With DFT-r2SCAN, we obtain for La3AmO7 (Cmcm) a volume of 16.1 Å^3/atom.

With r2SCAN+U, we obtain for CoF6Rh (P-1, #2) a volume of 12.1 Å^3/atom.

Calculations on MnNi4V (C2/m, #12) with DFT-r2SCAN yield a volume of 11.2 Å^3/atom.

Calculations on Ag5Br12Mn (C2/m, #12) with r2SCAN+rVV10 yield a volume of 26.6 Å^3/atom.